r2SCAN run on Be₈Ni₁₁Ti (No. 123), (113) slab, treated as non-magnetic finished: work function φ = 4.7 eV
r2SCAN run on Pt₂B (No. 58), (110) slab finished: work function φ = 5.0 eV
r2SCAN run on PtGe₂ (platinum digermanide) (No. 58), (001) slab finished: work function φ = 4.7 eV
r2SCAN run on SrBaF (No. 129), (203) slab finished: work function φ = 2.5 eV
r2SCAN run on GaMgLi (No. 129), (110) slab finished: work function φ = 2.9 eV
PBEsol run on Nb₄As₃Se (No. 187), (0001) slab finished: work function φ = 5.0 eV
r2SCAN run on Co₂FeMn (No. 225), (110) slab finished: work function φ = 4.7 eV
r2SCAN run on W7N (I4/m), (123) surface finished: work function φ = 4.9 eV
r2SCAN run on CuRhTe2 (P-3m1), (01-12) surface finished: work function φ = 4.7 eV
PBEsol run on fluorite-type copper dialuminide, (331) slab finished: work function φ = 4.4 eV
r2SCAN run on Y6Al2CH (Fm-3m), (110) surface finished: work function φ = 3.2 eV
r2SCAN run on CoYC (No. 47), (102) slab finished: work function φ = 2.7 eV
r2SCAN run on Mo6OsGe (Pm-3), (211) surface finished: work function φ = 4.3 eV
r2SCAN run on Mn₄CoN₅ (No. 87), (112) slab finished: work function φ = 4.5 eV
LDA run on BaCaSn6 (P4/mmm), (110) surface finished: work function φ = 3.8 eV
r2SCAN run on PtGa (P213), (110) surface finished: work function φ = 4.8 eV